First-principles data

Calculations on SiF2N(CH3)2* → SiFN(CH3)2* + F* on the Si-terminated TaSi2(10-12) surface with harmonic transition-state theory on optB88-vdW//rev-vdW-DF2 (remark: the same calculation in rev-vdW-DF2 missed its lab check on barriers) yield a log10 of the forward rate coefficient in s⁻¹ at 200 °C of 0.9, a log10 of the forward rate coefficient in s⁻¹ at 300 °C of 3.0, a log10 of the forward rate coefficient in s⁻¹ at 400 °C of 4.5 and a 300 °C reverse rate constant per site at unit coverages, log10(k/s⁻¹) of 8.4.
With r2SCAN-D4//ωB97X-D3(BJ), we obtain for the gas-phase dissociation AlF2I → AlFI + F (remark: not checked against measurements) a bond dissociation energy at 0 K of 6.40 eV.
Calculations on perovskite SrTiO3 with 4 Sr replaced by Ba in a supercell of 8 formula units (single quasirandom supercell relaxed to zero stress, Cc, pseudocubic axes ordered a ≤ b ≤ c) with DFT (LDA) (remark: not checked against measurements; omits the quantum motion that keeps real SrTiO3 non-polar; includes local shifts around the defects) yield an average Ti polar off-centering along a of 0.041 Å, an average polar displacement of Ti along b of 0.041 Å and a site-averaged Ti polar displacement δc of 0.062 Å.
With PBEsol on HSE06 geometries, we obtain for Si-site Mg in β-silicon nitride (charge 0, spin 1, about Cs symmetry, nucleus: Si with 4 N at 1.72 to 1.73 Å, 4.12 Å from the atom with the most spin, mean of 3 alike) a N↑ − N↓ in the atom's Voronoi cell of 0.003 electrons.
Calculations on an In atom (with a share of the trapped electrons; neighbours O at 2.11, 2.14, 2.24, 2.29 and 2.31 Å; nearest metal In at 2.88 Å; 1.91 Å from the defect) at an O vacancy (charge 0; the missing O was bonded to 3 In; nearest metals In at 1.3 Å, In at 1.9 Å, In at 2.5 Å, In at 3.6 Å and In at 3.6 Å) in amorphous multicomponent oxide with In, Ga and Zn cations in a mole ratio of 10:1:1 with r2SCAN ΔSCF (remark: not checked against measurements; a learned potential made the glass; includes a lasting rearrangement of the glass) yield a ΔBE(In 3d) relative to the In mean in the defect-free film of -0.37 eV.
Calculations on the step in which adsorbed MoO2(CH3)I and adsorbed H react to give adsorbed MoO2I and adsorbed CH4 on Mo(110) with r2SCAN+rVV10//rev-vdW-DF2 (remark: the same calculation in rev-vdW-DF2 missed its lab check; the saddle is only one stage's, and another may be higher; DFT didn't follow the whole path) yield a barrier height from the separately adsorbed reactants of 0.75 eV.
Calculations on Ir growth on Ir(111) by thermal ALD with alternating pulses of Ir(C2H4)2(acac) and (CH3)2NNH2 (doses: 10 Pa for 2 s then 100 Pa for 10 s, with 5 s purges, acac: acetylacetonate) with a mean-field microkinetic model on optB88-vdW//rev-vdW-DF2 (worse than guessing on published processes) (remark: this model missed its lab check; the model has no sink for the precursor's carbon, so any that stays limits growth; self-limited growth, with solid C favoured) yield a net GPC (Ir, 300 °C) of 2.8 atoms/nm².
With r2SCAN-D4//ωB97X-D3(BJ), we obtain for the dissociation of NI2 into NI and I in the gas phase (remark: not checked against measurements) a bond dissociation energy at 0 K of 1.28 eV.
Calculations on a Li interstitial in Al3Li (space group Pm-3m) with PBEsol + transition-state theory with r2SCAN vibrations (remark: the same calculation in r2SCAN missed its lab check on diffusion in compounds) yield a base-10 logarithm of the defect diffusivity in cm²/s at 300 °C of -3.9.
Calculations on copper (Cu) (space group Fm-3m) (under uniaxial tension along [111], all other stress components relaxed) with DFT-r2SCAN (remark: past the first instability in r2SCAN) yield an interatomic distance for the most elongated Cu–Cu neighbor pair under 12.5% tensile strain of 2.725 Å, an interatomic distance for the most elongated Cu–Cu neighbor pair under 15% tensile strain of 2.767 Å, an interatomic distance for the most elongated Cu–Cu neighbor pair under 17.5% tensile strain of 2.810 Å, an interatomic distance for the most elongated Cu–Cu neighbor pair under 18.1% tensile strain of 2.820 Å, an interatomic distance for the most elongated Cu–Cu neighbor pair under 18.8% tensile strain of 2.831 Å and an interatomic distance for the most elongated Cu–Cu neighbor pair under 20% tensile strain of 2.853 Å.
Calculations on interstitial Cl in Al2Lu (space group Fd-3m) with DFT-PBEsol (remark: not checked against measurements) yield a formation energy above that of the most favorable Cl site, at the Al-rich extreme where the formation energy of a native defect falls to zero of 1.96 eV, a formation energy above that of the most favorable Cl site, at the Lu-rich extreme where the formation energy of a native defect falls to zero of 1.48 eV and a relative formation energy of Cl (most stable site = 0) at chemical potentials midway between the two limits of 0.97 eV.
Calculations on the reaction O-H* + SiHCl3 → O-SiHCl2* + HCl on methyl-functionalized amorphous SiO2 (model of SiOCH) with 2.8 Si-CH3/nm² and 1.4 OH/nm² (cell footprint 1.45 nm²) with r2SCAN+rVV10 (remark: not checked against measurements; one patch of a glass that a learned potential made; the slab may have a lower form) yield a reaction energy with the products still adsorbed, referenced to the separated reactants of -0.68 eV, a reaction energy including product desorption, relative to the separated reactants of -0.45 eV and a gaseous product desorption energy of 0.23 eV.
With DFT-HSE06, we obtain for O-site Cl in baddeleyite (zirconia) (charge 0, spin 1/2, on the O site with 3 Zr at a mean 2.09 Å, about C1 symmetry, nucleus: Zr with 7 O at 2.03 to 2.32 Å, 4.02 Å from the atom with the most spin) (remark: hardly checked against measurements for such a metal; the orbital term is left out, and may be large; the isotropic part lacks core polarization) an axial hyperfine parameter b of ⁹¹Zr (defined by A∥ = a + 2b) of 0.80 MHz.
Calculations on the gas-phase oxidative addition RhCl(CO) + SiH2Cl2 → Rh(SiH2Cl)Cl2(CO) with CCSD(T)//ωB97X-D3(BJ) (remark: the same calculation in ωB97M-V missed its lab check on activation energies; a lower saddle may exist; its basis overbinds saddles with such heavy atoms, so the barrier is probably too low) yield a relative enthalpy ΔH of the singlet TS in step 2 of 2 at 298 K (separated reactants as zero) of -81.3 kJ mol⁻¹.
With RPBE on r2SCAN geometries, we obtain for substitutional platinum on an titanium site in a-Ti42C17N41 (mean of the per-site values) (remark: not checked against measurements; a learned potential made the glass) a substitutional formation energy referenced to bulk Pt and bulk Ti of 3.85 eV.
With rev-vdW-DF2, we obtain for CH3NH adspecies on the Si termination of NbSi2(10-12) (remark: this method missed its lab check) a formation energy taking CH4(g), NH3(g) and H2(g) as reference states of -0.43 eV.